Calculated properties

Within r2SCAN, strontium gold phosphide (Sr2Au3P) (Pmm2) is found to have a reflectance (450 nm) of 40 %, a reflectance (550 nm) of 34 %, a reflectance (633 nm) of 37 % and a reflectance (650 nm) of 38 %.